First-principles data

Crystal & Symmetry & System & Method & Remark & Result \\
\hline
trigonal strontium cobalt gallium oxide (SrCoGaO₆) & P312 & - & r²SCAN & - & E_form -1.4 eV per atom \\
monoclinic MgAu₂SiS₃Se & Cm & - & GGA-PBEsol & - & m_e* 0.48 m_e \\
hexagonal AlSc₂BN₄ & P6̄m2 & - & r²SCAN & - & density ρ 3.412 g/cm^3; mean nearest-neighbour distance 1.991 Å; cell length a 3.448 Å; cell parameter along the c axis 8.686 Å; average distance from the Sc site to its 5 nearest neighbors 2.063 Å \\
tetragonal Ag-Cu compound Ag₃Cu₄ & I4/mmm & under biaxial strain of -3% in the (001) plane & WC & - & computed energy gap 0.0 eV \\
Cu2RhAl3 & P4/mmm & - & SevenNet-l3i5 (machine-learned potential) & - & volume 13 A^3/atom \\
orthorhombic hafnium zirconium vanadium nitride (Hf₂ZrVN₄) & Pmmm & pressurized to 3 GPa & HSE06 & - & DOS within ~0.2 eV of E_F 0.190 states/eV per atom; near-E_F spin polarization -16.72 %; maximum atom-resolved spin moment 2.076 μ_B \\
triclinic C₂₀H₁₄N₄ & P1̄ & pressurized to 6 GPa & SCC-DFTB+LJ (tight binding) & doubtful & orientationally averaged effective hole mass (harmonic average) 3.656 m_e \\
orthorhombic Au-Ag-Sn compound Au₄AgSn & Cmmm & - & r²SCAN & - & DOS within ~0.2 eV of E_F 0.297 states/eV per atom \\
La4BiS7 & P-4m2 & at 1 GPa & HSE06 & - & volume 24 A^3/atom \\
tetragonal Nb-W-Al compound NbW₂Al₅ & P4/mmm & - & r²SCAN & - & volume 15 A^3/atom \\
tetragonal Ru-Ir-Ni-Al compound Ru₃IrNiAl₅ & P4mm & - & SevenNet-l3i5 (machine-learned potential) & - & elastic constant C44 47.88 GPa; Poisson's ratio (Voigt–Reuss–Hill average) 0.365; isotropic aggregate V_P 5.737 km/s; shear sound speed (polycrystalline) 2.649 km/s; θ_D from elastic constants 373.6 K \\
Co4AgRu5 & P4/mmm & -1% uniaxial strain along [100] & GGA-PBEsol & - & cell parameter along the c axis 18.57 Å; density ρ 11.39 g/cm^3; mean nearest-neighbour distance 2.523 Å; distance from silver to the closest atom in its first coordination shell 2.567 Å; maximum first-shell bond length around silver 2.873 Å; avg. transverse strain ε_T 0.308 % \\